DFT results

According to r2SCAN, MgSiF$_{6}$ (P312) has an incompressibility of 80 GPa.
According to r2SCAN, Ag (Im-3m) has a ρ$_{calc}$ of 10.29 g cm⁻³, an energy above the convex hull of competing phases of 30 meV/atom, an atomisation energy per atom of 2.84 eV atom⁻¹ and a DOS(E$_{F}$) of 0.27 per eV per atom. As measured, Ag (Fm-3m) has a density of 10.5 g/cm³ (bulk). As measured, Ag (ccp) has a cohesive energy of 286 kJ/mol (heat of atomization at 298 K).
According to r2SCAN+U, the sodium nickel oxide Na$_{4}$NiO$_{3}$ (Cc) (remark: the magnetic order is undecided) has a largest local moment of 1.52 μB, a magnetization of 0.20 T and an energy change from FM to the most stable non-FM ordering of 0.0 meV per magnetic atom.
At the HSE06 level, the magnesium cadmium vanadium oxide Mg$_{2}$CdV$_{2}$O$_{8}$ (P2$_{1}$/c) (temperature: 300) shows a component of the lattice thermal conductivity tensor along c at 300 K (DFT-HSE06, BTE) of 2.27 W/(m·K).